As dangling bond (backed by one Al, one Ga and one In) with added F near the interface of Al2O3 on As-terminated In0.5Ga0.5As(001), at a depth of 1.1 Å in In₀.₅Ga₀.₅As, measured from interface 1 between its upper As-terminated (001) face and Al₂O₃; hybrid DFT (HSE06) (remark: one site in one model; the passivant doesn't stay bonded at the defect; the defect moves or rebonds away from this site; this method missed its lab check); a_iso (75As, atom with the most spin, q = -1): 542.0 MHz